DFT results

PET-OMat-S (machine-learned potential) gives LiRh2In in Fm-3m a formation enthalpy of -0.3 eV atom⁻¹. r2SCAN+D3(BJ)-ATM gives Zr4S5Se3 in Cm a formation enthalpy of -1.6 eV atom⁻¹. HSE06 hybrid DFT gives ScFeO3 (scandium iron oxide) in R-3c (remark: doubtful: it includes the strain energy of another functional's geometry) a formation enthalpy of -2.6 eV atom⁻¹. RPA@r2SCAN gives GaSb (gallium antimonide) a formation enthalpy of -0.2 eV atom⁻¹. As measured, it has a formation enthalpy of -44 kJ/mol (zincblende, 298 K). HSE06 hybrid DFT predicts that La2Ga3C (lanthanum gallium carbide) in Imm2 has a formation enthalpy of -0.3 eV atom⁻¹. MACE-MPA-0 (machine-learned potential) predicts that Ba2CaO3 in C2/c has a formation enthalpy of -2.6 eV atom⁻¹. MACE-MPA-0 (machine-learned potential) gives cotunnite HfO2 a formation enthalpy of -3.6 eV atom⁻¹. In experiments on HfO2 (phase not stated), the formation enthalpy is -1113.7 kJ/mol, or -3.8476 eV/atom. SOGGA gives ordered W0.5Mo0.5Pd2 in P4/mmm a formation enthalpy of -0.1 eV atom⁻¹. AM05 predicts that CdPb2SnTe4 (cadmium lead tin telluride) in P2/m (remark: doubtful: it includes the strain energy of another functional's geometry) has a formation enthalpy of -0.3 eV atom⁻¹. MACE-MPA-0 (machine-learned potential) gives Ti2CrMo3 in R-3m a formation enthalpy of 0.0 eV atom⁻¹. HSE06 hybrid DFT predicts that Ag3AsSe4 in P-43m (remark: doubtful: it includes the strain energy of another functional's geometry) has a formation enthalpy of -0.1 eV atom⁻¹. rev-vdW-DF2 predicts that SiGe3S4Se4 in Imm2 (remark: doubtful: it includes the strain energy of another functional's geometry) has a formation enthalpy of -0.3 eV atom⁻¹. optB88-vdW predicts that AlSc4Zr in P4/mmm has a formation enthalpy of -0.2 eV atom⁻¹. PET-OMat-S (machine-learned potential) gives Co3Ag2Al in C2/m a formation enthalpy of 0.2 eV atom⁻¹. PET-OMat-S (machine-learned potential) gives CdHgZn4S6 (cadmium mercury zinc sulfide) in P3m1 a formation enthalpy of -0.6 eV atom⁻¹. RPA@PBEsol predicts that intermetallic ScCo2Pb in Fm-3m (remark: doubtful: it includes the strain energy of another functional's geometry) has a formation enthalpy of -0.1 eV atom⁻¹. r2SCAN meta-GGA predicts that Ga3In2P3Se3 in Pmm2 has a formation enthalpy of -0.6 eV atom⁻¹. r2SCAN meta-GGA predicts that TaAl3 in P63/mmc has a formation enthalpy of -0.2 eV atom⁻¹. As measured, TaAl3 (I4/mmm) has a formation enthalpy of -26.1 kcal/mol (298 K). BEEF-vdW gives intermetallic Pt3Au6Zn2Hg in Cmm2 a formation enthalpy of -0.1 eV atom⁻¹. HSE06 hybrid DFT predicts that HgMgZnS3 (mercury magnesium zinc sulfide) in Cm has a formation enthalpy of -0.9 eV atom⁻¹. DFT (PBEsol) gives Hf3InN (hafnium indium nitride) in Pm-3m a formation enthalpy of -0.8 eV atom⁻¹. PET-MAD-S 1.6 (machine-learned potential) predicts that Mg2SeTe in R-3m has a formation enthalpy of -1.2 eV atom⁻¹. PET-OMat-S (machine-learned potential) gives intermetallic W2Co6Al3Cu in I4mm a formation enthalpy of -0.3 eV atom⁻¹. DFT-LDA predicts that PbMgSnSe3 (lead magnesium tin selenide) in Imm2 has a formation enthalpy of -0.7 eV atom⁻¹. optB86b-vdW predicts that Au3In2Sn in R32 has a formation enthalpy of -0.1 eV atom⁻¹. r2SCAN meta-GGA predicts that PbCaC4N4S4 in C2 has a formation enthalpy of -0.3 eV atom⁻¹. TM gives BaLaAuS2Se in Cmcm (remark: doubtful: it includes the strain energy of another functional's geometry) a formation enthalpy of -1.7 eV atom⁻¹. r2SCAN+D3(BJ)-ATM gives AlSiO3 in P-31m a formation enthalpy of -2.8 eV atom⁻¹. HSE06 hybrid DFT predicts that Zn4SSe2Te in R3m has a formation enthalpy of -0.5 eV atom⁻¹. HSE06 hybrid DFT predicts that rhombohedral Ni3C has a formation enthalpy of 0.1 eV atom⁻¹. Measurements on Ni3C (hexagonal, R-3c) find a formation enthalpy of 36 kJ/mol (298 K). HSE06 hybrid DFT gives LiMgSeCl in R3m (remark: doubtful: it includes the strain energy of another functional's geometry) a formation enthalpy of -1.6 eV atom⁻¹. SOGGA predicts that CaCd3ZnTe5 (calcium cadmium zinc telluride) in R3m has a formation enthalpy of -0.5 eV atom⁻¹.